First-principles data

crystal  space group  case  theory  result  experiment
Na$_{16}$In$_{4}$SnTe$_{12}$  I23, #197  -  HSE  calculated direct gap E$_{g}$^dir 1.87 eV; theoretical density 4.01 g cm⁻³; formation energy with respect to competing phases 44 meV per atom  -
Mg2AlTaN4  Pc  -  HSE  calculated direct gap E$_{g}$^dir 5.15 eV; calculated SOC-corrected band gap 4.67 eV  -
FeCrF$_{6}$  R-3, #148  -  r2SCAN+U  shear modulus G 43 GPa; elastic modulus (E) 92 GPa  -
KLuMg$_{6}$Se$_{4}$S$_{4}$  P-3m1, #164  temperature: 300  r²SCAN  κ$_{L}$ along c at 300 K (r2SCAN-BTE) 1.78 W/m-K  -
SnSe  R3m, #160  -  HSE  formation enthalpy -0.4 eV atom⁻¹  SnSe (Pnma): formation enthalpy = -0.488 eV/atom (298 K)
Li$_{2}$ZnGa  F-43m, #216  -  r²SCAN  minimum plasma frequency over polarization directions 7.39 eV; plasma frequency anisotropy ω$_{p}$,mid/ω$_{p}$,max along the principal axes 1; integrated solar absorptance A$_{sol}$ of an optically flat surface 27 %; daylight transmittance at a film thickness of 10 nm 83 %; plasmonic quality factor −ε$_{1}$/ε$_{2}$ at 633 nm 3.85; R at 633 nm 84 %  -
Cs2Hg2ZnTe4  Ibam  -  r2SCAN+rVV10  bulk modulus 22 GPa  -
Cd5Se4S  P3m1  -  derived from AMSET without the carriers' screening of phonons (r2SCAN's bands fitted to HSE06's, with spin-orbit coupling), and from the phonons' Boltzmann equation (r2SCAN+rVV10)  figure of merit zT at 900 K and optimal electron doping, with κ$_{l}$ scaled from its 300 K value 0.29  -
CaB2C14  Fmm2  -  r2SCAN, Reuss's bound at 300 K  r2SCAN Reuss-averaged bulk modulus at 300 K 32.9 GPa  -
LuZn$_{2}$Hf$_{2}$F$_{15}$  R3c, #161  -  PBE0, of the electrons alone, at long wavelengths  refractive index 1.407; optical anisotropy Δn 0.001  -
Cs$_{3}$KHf$_{2}$O$_{6}$  P6$_{3}$/mcm, #193  -  Boltzmann equation in the hybrid HSE06  coherence fraction κ$_{C}$/κ$_{L}$ at 300 K (HSE06, BTE) 13.00 %; κ$_{ph}$ anisotropy ratio (max/min, 300 K, HSE06-BTE) 2.05; lattice contribution to the thermal conductivity at 300 K, minimized over direction (Boltzmann equation, HSE06 hybrid functional) 1.61 W/m-K; HSE06-BTE average phonon linewidth normalized by frequency at 300 K 4.40 %; directionally averaged HSE06 κ$_{L}$ at 300 K 2.73 W/m-K  -
Co2O3  Pbcn  temperature: 300  HSE  lattice thermal conductivity along the most conductive direction at 300 K from the Boltzmann transport equation with HSE06 71.78 W/m-K; mean phonon thermal conductivity κ$_{ph}$ at 300 K for isotopically pure material (Boltzmann transport, HSE06) 65.42 W/m-K; 4ph share of the total scattering rate of heat-carrying phonons at 300 K (HSE06 phonon BTE) 0.9 %; mean free path above which phonons carry half of the heat at 300 K (Boltzmann transport, HSE06) 107.9 nm; phonon thermal conductivity along a at 300 K from the BTE with HSE06 force constants 53.23 W/m-K; κ$_{L}$ along b at 300 K (BTE, HSE06) 71.78 W/m-K  -
ZnI2  Ibam  -  HSE06+D3  calculated direct gap E$_{g}$^dir 4.11 eV; calculated SOC-corrected band gap 3.10 eV; theoretical density 4.93 g cm⁻³; formation energy with respect to competing phases 30 meV per atom  ZnI2 (I41/acd): band gap = 4.75 eV; ZnI2 (hexagonal): density = 4.7364 g/cm³ (298 K)
SrCu$_{2}$S$_{2}$  P-3m1, #164  (01-13) surface  r²SCAN  surface formation energy 0.5 J m⁻²  -
Sc5As3Te2  R-3m  (01-18) surface  r²SCAN  surface formation energy 1.0 J m⁻²  -
LaMnAsO$_{6}$  P312, #149  -  r2SCAN, Reuss's bound at 300 K  r2SCAN Reuss-averaged bulk modulus at 300 K 158.2 GPa  -
Hg3As2S6  P-3  -  r2SCAN+rVV10  theoretical density 5.57 g cm⁻³; formation energy with respect to competing phases 82 meV per atom; atomisation energy per atom 2.57 eV atom⁻¹  -
ZnGa$_{2}$SiN$_{4}$  I-4, #82  -  HSE  total magnetic moment per atom 0.0 μB per atom  -
Au2InAlTe4  I-4  -  HSE  calculated direct gap E$_{g}$^dir 0.63 eV  -
V$_{2}$ReH  I-4m2, #119  (001) surface  r²SCAN  WF 4.5 eV  -
ScAl3N4  Amm2  -  a fit to the RPA's screening (on r2SCAN's bands)  screening parameter 1.38 Å⁻¹  -
Ge$_{2}$Te$_{3}$  P-3m1, #164  spin-orbit: if heavy  the bands' velocities (r2SCAN, with PBEsol's spin-orbit correction)  Drude plasma frequency from r2SCAN, SOC-corrected where applicable 4.29 eV  -
ZnAl$_{2}$SiN$_{4}$  I-42m, #121  temperature: 300, mass of: Zn, mass: 27.0  Boltzmann equation in r2SCAN, with Zn's mass set to 27  orientation-averaged phonon thermal conductivity at 300 K from the Boltzmann transport equation using r²SCAN and a modified mass for one element 115.39 W/m-K; maximum directional κ$_{L}$ at 300 K from the r2SCAN phonon Boltzmann transport equation with one element's mass modified 120.09 W/m-K; minimum over directions of the lattice thermal conductivity κ$_{l}$ at 300 K from r2SCAN Boltzmann transport with mass substitution on one element 113.04 W/m-K; r2SCAN-BTE phonon thermal conductivity anisotropy factor (highest/lowest direction) at 300 K after changing the atomic mass of one element 1.06; κ$_{lat}$ (avg., isotopically pure, 300 K, r2SCAN-BTE, mass of one element modified) 119.97 W/m-K; average frequency-normalised phonon broadening at 300 K from Boltzmann transport in r2SCAN with a modified mass for one element 0.31 %  -
LaB$_{3}$  C2/c, #15  -  revTPSS  theoretical density 5.58 g cm⁻³; density of states at the Fermi energy 0.25 per eV per atom  -
Sc2ReCu  Fm-3m  -  r²SCAN  theoretical density 8.38 g cm⁻³; atomisation energy per atom 4.98 eV atom⁻¹; density of states at the Fermi energy 0.441 per eV per atom  -
BeSeO$_{4}$  I-4, #82  -  r²SCAN  total magnetic moment per atom 0.0 μB per atom  -
SbTe$_{3}$  R-3m, #166  element: Te  r2SCAN, with a core hole  mean Te 3d5/2 BE (with core hole) 572.79 eV; range of Te 3d5/2 core-level binding energies across sites 1.52 eV  -
RhCuAl$_{3}$  P3m1, #156  spin-orbit: if heavy  phonons alone in r2SCAN, at 300 K  ρ$_{ph}$(300 K) 15.08 uOhm cm; conduction-electron mean free path at 300 K calculated with r2SCAN plus any correction for spin-orbit interaction 19.1 nm  -
GaGe$_{2}$Si$_{4}$As  R3m, #160  -  r²SCAN  calculated band gap 0.8 eV  -
WO$_{3}$  P6$_{3}$/m, #176  -  r2SCAN+U  shear modulus G 33 GPa; elastic modulus (E) 81 GPa  -
LiBe$_{15}$C$_{8}$  F-43m, #216  -  r²SCAN  total magnetic moment per atom 0.0 μB per atom  -
AuTiS$_{2}$  P6$_{3}$/mmc, #194  -  r²SCAN  volume per atom 19 Å^3/atom  -